1. MgO (magnesium oxide), Ni interstitial defect (Ni_i): DD-RSH-CAM (remark: a lower state may be missing; less sure for a partly filled d or f shell; the carriers may be the host's own; a charge may not be stable; the host's gap may be too wide; this method missed its lab check) transition level (3+/4+) above E_v 0.76 eV, transition level (3+/4+) below E_c 7.76 eV, triple donor level (2+/3+) above E_v 1.06 eV, triple donor level (2+/3+) below E_c 7.47 eV
2. aqueous conversion of [Co(CH5N)(H2O)5]²⁺ (octahedral, quartet, ligand bound by 1 amine N) to [Co(CH5N)(H2O)4]²⁺ (trigonal bipyramidal, quartet, ligand bound by 1 amine N), balanced by liquid water; ligand, in any protonation state: methylamine: r2SCAN-D4/SMD//B3LYP-D4 with no outer waters (remark: not checked against measurements) standard Gibbs energy change (ΔG°, 25 °C) 21.5 kJ mol⁻¹
3. *SiHN(C(CH3)(NCH3))(CH3) → *Me-amd + *SiH over Ir(111), Me-amd: N,N'-dimethylacetamidinate: harmonic transition-state theory on rev-vdW-DF2 (remark: this method missed its lab check on barriers) decadic logarithm of the forward rate coefficient in s⁻¹ at 200 °C 10.9, decadic logarithm of the forward rate coefficient in s⁻¹ at 300 °C 11.4, decadic logarithm of the forward rate coefficient in s⁻¹ at 400 °C 11.6, log10 k_b (s⁻¹ per site, unit coverages) at 300 °C 8.0
4. 4H-SiC (P63mc), Ni on Si's site, 4H polytype, charge -1, spin 3/2, on the hexagonal site of Si, about C3v symmetry, nucleus: Ni with 4 C at 1.97 to 1.99 Å, part of the defect and with the most spin: HSE06 (remark: transition-metal guests' couplings missed their lab check; much of the isotropic part may be the PAW potential's error; the orbital term is left out, and may be large) Fermi contact term for ⁶¹Ni 39.0 MHz
5. Si0.5Ge0.5(100)-(2×1), with one Cl on each dimer atom, after replacing 0.8 Cl per nm² by F, reaction Cl(surface) + 1/2 F2(g) → F(surface) + 1/2 Cl2(g), 1.23 nm² supercell: r2SCAN+rVV10 (remark: this method missed its lab check on metals; one random arrangement of the alloy) coverage-averaged reaction energy, 0 → this coverage -2.03 eV
6. Mg-doped wurtzite ZnO with Mg on 16.7% of cation sites, (0001) film, equibiaxial strain -1%, one SQS realization, cell contents Zn40Mg8O48: PBEsol (remark: the same calculation in r2SCAN+rVV10 missed its lab check) ε_xx^∞ (x ⊥ c) 4.54, high-frequency relative permittivity ε_∞ along c 4.66
7. hydroxylated monoclinic HfO2(-111) slab carrying 2.3 bridging and 2.3 terminal OH groups per square nanometer, band of the antisymmetric Mo-C stretch of C bonded to Mo and O (mixed with the skeletal bend at Mo bonded to five C and O; skeletal bend at C bonded to Mo and O; the lower in wavenumber of 2 such; one mode per cell) at the reacting site after the step Mo(CO)6 → Mo(CO)5* + CO, 1.3 nm² surface cell: rev-vdW-DF2 (remark: not checked against measurements; the product may have lower forms) I_IR per cell (E ⊥ surface) 0.7 km/mol
8. clean tungsten (110) surface, reaction Hf(NMe2)4 → C8H23HfN4* + H* (by C-H scission; Hf(NMe2)4 = tetrakis(dimethylamido)hafnium), 1.13 nm² surface unit cell, gas-phase pressure of 10 Pa: transition-state theory on rev-vdW-DF2//r2SCAN+rVV10 (remark: this method missed its lab check on sticking probabilities) log10 of the net rate per site in s⁻¹ at 150 °C, ignoring competing reactions 4.1, log10 of the net rate per site in s⁻¹ at 250 °C, ignoring competing reactions 4.1, log10 of the net rate per site in s⁻¹ at 350 °C, ignoring competing reactions 4.0, log10 of the net rate per site in s⁻¹ at 450 °C, ignoring competing reactions 4.0
9. reaction dmbd* + O* → CH3C(CH2)C(CH2)CH2* + OH* on Ru(10-15), dmbd: 2,3-dimethylbutadiene: r2SCAN+rVV10//rev-vdW-DF2 (remark: not checked against measurements) energy of reaction with all species adsorbed separately 0.13 eV
10. a free-standing (011) film of 8 cation layers cut from polar orthorhombic (Pca21) Hf0.5Zr0.5O2, polar axis c, Hf and Zr in alternate planes, with 3 H2O taken up on each face and 1 × (H⁺ taken off on the positive face and H⁺ added on the negative face) per 37 Å² cell: PBEsol on r2SCAN+rVV10 geometries (remark: not checked against measurements) specific surface energy (mean of both faces, relative to the crystal and free H2O at 0 K) -0.19 J/m2, excess energy over the bulk monoclinic (P21/c) polymorph and free H2O molecules at 0 K -0.1 meV per cation, bulk energy difference ΔE, parent phase minus monoclinic (P21/c) phase 55.2 meV per cation
11. amorphous phase of InGaZnO4 (270 K/ps quench), metal atom (of those within 4 Å) whose 1s level changes most at an O vacancy (charge +2): HSE06 ΔSCF on r2SCAN geometries (remark: not checked against measurements; a learned potential made the glass; most sites include a lasting rearrangement of the glass) 1σ scatter in ΔE_B(Ga 2p) over 8 sites where the atom is Ga 0.38 eV, 1σ scatter in ΔE_B(Zn 2p) over 11 sites where the atom is Zn 0.35 eV
12. an isolated pair of neutral Kr and Re atoms, lowest electronic state found, head-on collision, by centre-of-mass energy: scalar-relativistic ωB97M-V (remark: not checked against measurements; lacks spin-orbit coupling, which matters here) internuclear separation at closest approach for E = 1 eV 2.550 Å, internuclear separation at closest approach for E = 3 eV 2.150 Å, internuclear separation at closest approach for E = 10 eV 1.784 Å, internuclear separation at closest approach for E = 30 eV 1.489 Å, internuclear separation at closest approach for E = 100 eV 1.188 Å
13. ferroelectric orthorhombic zirconia, Li incorporated on the Zr sublattice (Li_Zr): G0W0@r2SCAN + r2SCAN relaxation energies (remark: the host's gap may be too narrow; the carriers probably lie mostly on the host's atoms; not converged with the cell's size; not checked against measurements) transition level (3−/−) above E_v 1.60 eV
14. GaN (gallium nitride), Ni incorporated on the Ga sublattice (Ni_Ga), lowest-energy configuration for each charge state: HSE06 (remark: not checked against measurements) formation energy relative to the unstrained crystal at -1.5% hydrostatic volume strain, defect charge 0 -14 meV, formation energy relative to the unstrained crystal at +1.5% hydrostatic volume strain, defect charge 0 13 meV, formation enthalpy change of the defect in charge state 0 with -2% equibiaxial strain in the (001) plane -40 meV, formation enthalpy change of the defect in charge state 0 with +2% equibiaxial strain in the (001) plane 20 meV, formation enthalpy change of the defect in charge state 0 with uniaxial loading along [100] to -1% strain, preferred orientation -6 meV, formation enthalpy change of the defect in charge state 0 with uniaxial loading along [100] to +1% strain, preferred orientation 4 meV
15. N-substituted anatase TiO2 with 2 of the O atoms replaced and 1 removed in every 16 formula units, relaxed to zero stress, lowest-energy configuration sampled: PBEsol (remark: the same calculation in r2SCAN+rVV10 missed its lab check; these methods wrongly put other TiO2 phases below rutile) ΔE_tot w.r.t. the rutile-type phase -83.6 meV per formula unit
16. gas-phase ligand-exchange reaction Al(CH3)2Cl + Al(C2H5)3 → Al(C2H5)(CH3)Cl + Al(C2H5)2(CH3): ωB97X-D3(BJ) newly formed Al–C bond distance in product 1 1.94 Å, Mayer's bond order for the new aluminum-carbon bond in the first-listed product 1.05, Hirshfeld stockholder charge on the first product's aluminum atom 0.57 e, length of the newly formed Al–C bond in the second product 1.96 Å, Mayer's bond order for the new aluminum-carbon bond in the second-listed product 1.08, net charge on Al in the second product from Hirshfeld population analysis 0.58 e
17. electron-impact fragmentation of BaCl2 gas into the cation BaCl⁺ and the atomic anion Cl⁻: PBE0-D3(BJ)//ωB97X-D3(BJ) (remark: not checked against measurements) 0 K thermochemical limit for the reaction 6.38 eV
18. the reaction CH2NH* → CH2N* + H* on Si-terminated ZrSi2(021) (axes c < a < b): r2SCAN+rVV10//rev-vdW-DF2 (remark: not checked against measurements) energy of reaction with all species adsorbed separately -0.30 eV
19. an isolated pair of neutral Pd and Sb atoms, lowest electronic state found, relative to the separate atoms: scalar-relativistic LDA (remark: not checked against measurements) interatomic potential at 2.4 Å -2.878 eV
20. single gas-phase pair of neutral Ca and Sr atoms, lowest-energy electronic solution found, vs. two non-interacting atoms: scalar-relativistic LDA (remark: not checked against measurements) interatomic potential at 1.2 Å 65.25 eV, interatomic potential at 1.3 Å 45.77 eV, interatomic potential at 1.4 Å 32.35 eV, interatomic potential at 1.5 Å 22.94 eV, interatomic potential at 1.6 Å 16.39 eV, interatomic potential at 1.8 Å 8.615 eV
21. Au (gold) (Fm-3m), isolated [111] nanowire with a diameter of 0.47 nm, made, 7-atom repeat unit: PBEsol + non-self-consistent spin-orbit coupling on rescaled r2SCAN geometries Fermi-level DOS per atom 0.693 states/(eV atom)
22. atomic H on H-precovered Rh(111) (11.9 H/nm²), supercell area of 1.01 nm²: r2SCAN+rVV10//rev-vdW-DF2 (remark: the same calculation in rev-vdW-DF2 missed its lab check on clean surfaces; the slab's lower magnetic state isn't used) ΔE_form, H2(g) reference -0.59 eV, adsorption energy relative to that on the clean surface (positive = destabilized) 0.04 eV
23. amorphous In-Ga-Zn oxide (In:Ga:Zn = 2:1:1), Zn atom (bonded to 4 O at 1.96 to 2.06 Å), defect-free, quenched sample 7: LAK on r2SCAN geometries (remark: such values missed their lab check; a learned potential made the glass) ⁶⁷Zn NQCC (C_Q) -19.2 MHz
24. NbAu2 (P6/mmm), (11-20)-oriented single crystal, current in the (11-20) plane at 90° to [0001], completely diffuse boundary scattering at the surfaces: PBEsol + a Boltzmann size-effect model (remark: not checked against measurements; its bulk resistivity comes from a calculation that missed its lab check; the phonons aren't converged; the lattice has imaginary phonons at 295 K in one or more functionals) ρ_film (5 nm, 295 K) 53.4 μΩ·cm, ρ_film (10 nm, 295 K) 39.0 μΩ·cm, ρ_film (20 nm, 295 K) 31.3 μΩ·cm